First-principles data

Crystal; Case; Method; Remark; Total binding energy of the two coadsorbed reactants relative to the free molecules and surface (negative if bound) [eV]; ΔE_rxn with reactants and products at infinite separation [eV]; Energy of reaction from infinitely separated reactants to surface-bound products prior to desorption [eV]; Desorption energy E_des of the volatile product [eV]
amorphous SiO2 with 4.1 OH per nm²; "etch step (*O)2SiF2 + HF(g) + MeOH(g) → (*O)SiF3 + *OH + CH3OH(g) (HF breaking the Si-O back bond, with MeOH as the proton's relay; once the site has reacted with 1 HF), at the Si that starts bonded to F at 1.57, F at 1.58, O at 1.60 and O at 1.61 Å, whose 1.61 Å bond breaks, 1.45 nm² cell"; HSE06-D3(BJ)//r²SCAN+rVV10; "not checked against measurements; one patch of a glass that a learned potential made; one site of one small amorphous model; the surface is metastable, as it has a lower form"; -1.54; -0.56; -1.18; 0.62